First-principles data

formula; space group; case; theory; result
Cd2GeSiAs4; I-4; temperature: 300, grain: 50; Boltzmann equation in r²SCAN+rVV10; "orientation-averaged phonon thermal conductivity at room temperature from r²SCAN Boltzmann transport calculations 6.75 W/mK; vdW-corrected r2SCAN lattice thermal conductivity κ_lat with 50 nm grains at room temperature 2.2 W/mK"
Na2ZnSiO4; Pc, #7; temperature: 300; Boltzmann equation in r²SCAN; "orientation-averaged phonon thermal conductivity at room temperature from r²SCAN Boltzmann transport calculations 5.30 W/mK; κ_lat along the lowest-conductivity axis (T = 300 K, r²SCAN) 4.15 W/mK; maximum-to-minimum directional phonon thermal conductivity ratio at room temperature from the r²SCAN functional 1.6; mean phonon Γ/ω (r2SCAN, 300 K) 2.5 %; relative coherence contribution to the lattice thermal conductivity at room temperature (BTE, r2SCAN) 7 %"
TaOI2; Pmmn; temperature: 300; Boltzmann equation in r²SCAN+rVV10; "orientation-averaged phonon thermal conductivity at room temperature from r²SCAN Boltzmann transport calculations 11.05 W/mK; average frequency-normalised phonon broadening at room temperature from r2SCAN including dispersion interactions 1.0 %; relative coherence contribution to the lattice thermal conductivity at room temperature (BTE, r2SCAN) 1 %"
Ti2WMoS10 (titanium tungsten molybdenum sulfide); Pmn21, #31; temperature: 300; Boltzmann equation in r²SCAN+rVV10; "orientation-averaged phonon thermal conductivity at room temperature from r²SCAN Boltzmann transport calculations 9.57 W/mK; average phonon linewidth-to-frequency ratio at room temperature from the Boltzmann transport equation with r2SCAN 3.7 %; relative coherence contribution to the lattice thermal conductivity at room temperature (BTE, r2SCAN) 2 %"
KNaTa2S4; P-3m1; temperature: 300; Boltzmann equation in r²SCAN; orientation-averaged phonon thermal conductivity at room temperature from r²SCAN Boltzmann transport calculations 16.76 W/mK
Bi2Ga3Te6; P-3m1; temperature: 300; Boltzmann equation in r²SCAN+rVV10; "orientation-averaged phonon thermal conductivity at room temperature from r²SCAN Boltzmann transport calculations 3.39 W/mK; average frequency-normalised phonon broadening at room temperature from r2SCAN including dispersion interactions 1.6 %; relative coherence contribution to the lattice thermal conductivity at room temperature (BTE, r2SCAN) 3 %"
PdZr2Se2S4; P-3m1, #164; temperature: 300; Boltzmann equation in r²SCAN+rVV10; "orientation-averaged phonon thermal conductivity at room temperature from r²SCAN Boltzmann transport calculations 14.53 W/mK; lowest principal lattice thermal conductivity at room temperature from the phonon Boltzmann equation with r2SCAN force constants 0.83 W/mK; relative coherence contribution to the lattice thermal conductivity at room temperature (BTE, r2SCAN) 1 %"
PtHf2Se4S2; P3m1; temperature: 300; Boltzmann equation in r²SCAN+D4; orientation-averaged phonon thermal conductivity at room temperature from r²SCAN Boltzmann transport calculations 16.03 W/mK
tetragonal PbTeO3; -; temperature: 300; Boltzmann equation in r²SCAN; orientation-averaged phonon thermal conductivity at room temperature from r²SCAN Boltzmann transport calculations 0.69 W/mK
NaSr2ReO6 (sodium strontium rhenium oxide); P21/c, #14; temperature: 300; Boltzmann equation in r²SCAN; "orientation-averaged phonon thermal conductivity at room temperature from r²SCAN Boltzmann transport calculations 2.11 W/mK; lowest principal lattice thermal conductivity at room temperature from the phonon Boltzmann equation with r2SCAN force constants 1.80 W/mK; anisotropy factor κ_lat(max)/κ_lat(min) at room temperature from the BTE with the r2SCAN meta-GGA 1.36"
TaOICl; C2/m, #12; temperature: 300; Boltzmann equation in r²SCAN+rVV10; orientation-averaged phonon thermal conductivity at room temperature from r²SCAN Boltzmann transport calculations 10.42 W/mK
LaSeBr; Pca21, #29; -; Boltzmann equation in r²SCAN+rVV10; orientation-averaged phonon thermal conductivity at room temperature from r²SCAN Boltzmann transport calculations 1.26 W/mK